Calculated properties

CsRbAgP in No. 40 / r2SCAN / θ$_{D}$^el 138.7 K
Ba$_{5}$La$_{3}$S$_{8}$ in No. 166, $\mathrm{Cl_{S}}$ (next to 4 Ba and 2 La), 1/16 substitution / HSE06 / density of electronic states g(E) within roughly 0.4 eV on either side of the Fermi level 0.315 states/eV per atom
NaO$_{2}$Cl in No. 15, $\mathrm{Br_{Cl}}$, 1/6 substitution / HSE06 / calculated width of the largest electronic gap close to E$_{F}$ 4.085 eV / calculated gap between the highest occupied and lowest unoccupied levels 4.085 eV
CaZnGa3 in I4mm / r2SCAN+SOC / formation enthalpy -0.42 eV/atom
MgSc$_{6}$Sn in No. 187 / r2SCAN / bulk modulus B 60 GPa
LaAuSi in No. 63 / r2SCAN / bulk modulus B 95 GPa
Sn$_{2}$ZnO$_{3}$ in No. 31 / r2SCAN / mean atomic volume 19.0 Å³/atom
ReFe$_{2}$Al$_{3}$ in No. 10 / PBEsol / mean atomic volume 12.5 Å³/atom
Mg$_{2}$TaN$_{3}$ in No. 15, (110) surface plane, slab thickness = 14.9 Å / vdW-DF-C09 / calculated direct band gap 2.068 eV
CdHgMg4S4Se2 in Pm / WC / electron band mass 0.15 m_0
Cd2Hg2ZnS5 in I-4m2, As substituting for S (next to 2 Hg and 2 Zn), 10% As / r2SCAN / calculated width of the largest electronic gap close to E$_{F}$ 0.583 eV / calculated gap between the highest occupied and lowest unoccupied levels 0.000 eV
GaSe in No. 12 / r2SCAN+D3(BJ) / calculated E$_{gap}$ 1.71 eV [experiment: GaSe (phase not stated): band gap 2.13 eV (single crystal, 10 K, from exciton series, V1-C1 transition, optical exciton spectra)]
SnGe$_{3}$Se$_{8}$ in No. 5, $\mathrm{I_{Se}}$ (site 4 of 4), 1/24 substitution / r2SCAN / substitutional energy 0.99 eV
Zn$_{4}$SSe$_{3}$ in No. 156, (11-20) surface plane, slab thickness = 9.8 Å / HSE06 / electron affinity (EA) 3.36 eV
KTlCu$_{2}$Cl$_{4}$ in No. 23 / r2SCAN / formation enthalpy -1.14 eV/atom
ScAg$_{2}$InO$_{4}$ in No. 164, (10-10) surface plane, slab thickness = 5.6 Å / HSE06 / valence band maximum below the vacuum level 6.06 eV
Ca$_{4}$As$_{7}$P in No. 8 / PBEsol / arithmetic mean of the Voigt and Reuss shear moduli 26.51 GPa / Young's modulus (Voigt–Reuss–Hill average) 67.70 GPa / maximum zone-centre phonon frequency ω$_{max}$ of the modelled cell 272.2 cm^-1 / mixing enthalpy with respect to P21/m CaAs$_{2}$ and P21/m CaP$_{2}$ 4.855 meV per atom / Poisson's ratio (Voigt–Reuss–Hill average) 0.277 / polycrystalline longitudinal elastic wave velocity v$_{l}$ 4.333 km/s
AuInSn in No. 131, $\mathrm{Ge_{Sn}}$, dopant: Ge, 25% / HSE06 / density of electronic states g(E) within roughly 0.4 eV on either side of the Fermi level 0.317 states/eV per atom
CsYIn$_{2}$Br$_{6}$ in No. 146, neutral $\mathrm{In_{i}}$, 30-site supercell, all Δμ = 0 relative to the elemental phases / MACE-MPA-0+D3(BJ) (machine-learned potential) / formation energy 0.57 eV
Sc$_{2}$GeTe in No. 166, $\mathrm{As_{Te}}$, 1/7 substitution / PET-OMAD-S (machine-learned potential) / substitutional energy 0.49 eV
Al$_{2}$BAs$_{3}$ in No. 44, (010) surface plane, slab thickness = 17.1 Å / LAK / electron affinity (EA) 3.88 eV
ScCr$_{2}$Te$_{4}$ in No. 12, (001) surface plane, slab thickness = 18.4 Å / r2SCAN (remark: doubtful: it includes the strain energy of another functional's geometry) / γ$_{surf}$ 0.84 J m⁻²
Rb$_{8}$SiGeO$_{8}$ in No. 1 / MACE-MPA-0 (machine-learned potential) / arithmetic mean of the Voigt and Reuss shear moduli 6.93 GPa / Young's modulus (Voigt–Reuss–Hill average) 19.42 GPa / maximum zone-centre phonon frequency ω$_{max}$ of the modelled cell 800.1 cm^-1 / mixing enthalpy with respect to P-1 Rb$_{4}$SiO$_{4}$ and P-1 Rb$_{4}$GeO$_{4}$ 1.084 meV per atom / Poisson's ratio (Voigt–Reuss–Hill average) 0.401 / polycrystalline longitudinal elastic wave velocity v$_{l}$ 3.274 km/s
Mg$_{3}$CdZn$_{2}$S$_{6}$ in No. 160, neutral $\mathrm{V_{Zn}}$ (site 1 of 2), 48-atom simulation cell / r2SCAN+rVV10 / calculated width of the largest electronic gap close to E$_{F}$ 2.175 eV / calculated gap between the highest occupied and lowest unoccupied levels 0.000 eV